First-principles data

ZrIr₂Si (Cmcm, no. 63) by PET-MAD-S 1.6 (machine-learned potential) (remark: without LO-TO splitting) → top zone-centre optical mode 408 cm-1
RhPd₃As₈ (R3̄, no. 148) by SevenNet-0 (machine-learned potential) (remark: without LO-TO splitting) → top zone-centre optical mode 239 cm-1
Ti₄C₂SSe (P6̄m2, no. 187) by PET-OMat-S (machine-learned potential) (remark: without LO-TO splitting) → top zone-centre optical mode 588 cm-1
Ti₂CO (I4₁/amd, no. 141) by MACE-MPA-0 (machine-learned potential) (remark: without LO-TO splitting) → top zone-centre optical mode 677 cm-1
Cd5S2Se2Te (Cm) by Stillinger-Weber (force field) (remark: without LO-TO splitting) → top zone-centre optical mode 361 cm-1
InCdTiCl₆ (P312, no. 149) by PET-OMat-S (machine-learned potential) (remark: without LO-TO splitting) → top zone-centre optical mode 279 cm-1
Sc₃Cu₂Al (P4/mmm, no. 123) by PBEsol (remark: without LO-TO splitting) → top zone-centre optical mode 288 cm-1
Ca₃TaN₃ (Cmcm, no. 63) by PET-MAD-S 1.6 (machine-learned potential) (remark: without LO-TO splitting) → top zone-centre optical mode 748 cm-1
VMn₂Co (Fm3̄m, no. 225) by MACE-MPA-0 (machine-learned potential) (remark: without LO-TO splitting) → top zone-centre optical mode 212 cm-1
Hf₃ZrC₂Sn₂ (P3m1, no. 156) by PBEsol (remark: without LO-TO splitting) → top zone-centre optical mode 594 cm-1
Cs₂TlMnCl₆ (Fm3̄m, no. 225) by PET-OMat-S (machine-learned potential) (remark: without LO-TO splitting) → top zone-centre optical mode 230 cm-1
IrPS₃Se (C2/m, no. 12) by rVV10 (remark: without LO-TO splitting) → top zone-centre optical mode 532 cm-1
KLiCu₂Cl₄ (I222, no. 23) by PBEsol (remark: without LO-TO splitting) → top zone-centre optical mode 377 cm-1
TaVCrC₂ (R3m, no. 160) by PET-OMat-S (machine-learned potential) (remark: without LO-TO splitting) → top zone-centre optical mode 678 cm-1
Nb6CP2 (C2/m) by SevenNet-l3i5 (machine-learned potential) (remark: without LO-TO splitting) → top zone-centre optical mode 698 cm-1
Mg₂CuAl (P6₃/mmc, no. 194) by PET-OMat-S (machine-learned potential) (remark: without LO-TO splitting) → top zone-centre optical mode 312 cm-1